Computed values

the gas-phase bond fission of MnBr(CO)₄ yielding Mn(CO)₄ + Br was studied in ωB97M-V//ωB97X-D3(BJ) (remark: not checked against measurements; a ground state's spin is unsure), where its BDE(0 K) equals 3.45 eV.

the gas-phase bond fission of C₂F₅Cl yielding C₂F₅ + Cl (parent molecule: chloropentafluoroethane) was studied in PBE0-D3(BJ)//ωB97X-D3(BJ) (remark: not checked against measurements), where its BDE(0 K) equals 3.51 eV.